[r2SCAN meta-GGA] zinc-blende InAs (space group F-43m), B on As's site, charge -2 (remark: the host's gap nearly or wholly closes in this functional): spring constant along the B–In axis for each of the 4 nearest In atoms = 6.9 eV/Å²